DFT results

[r²SCAN] amorphous Ga-Zn oxide (Ga:Zn = 1:2), Zn atom (bonded to 4 O; 3.68 Å from the defect) at an O vacancy holding two H (charge 0; as two H on metals; the missing O was bonded to 1 Ga and 3 Zn; nearest metals Zn at 1.6 Å, Ga at 1.9 Å, Zn at 1.9 Å, Zn at 3.0 Å and Zn at 3.2 Å) (remark: not checked against measurements; a learned potential made the glass; with the core hole its sign may differ): Zn 1s XPS binding energy shift (initial-state approximation) referenced to the mean of all Zn sites in the defect-free film = -0.01 eV, initial-state Zn 1s core-level shift (CLS) from the same atom's binding energy in the pristine structure = -0.13 eV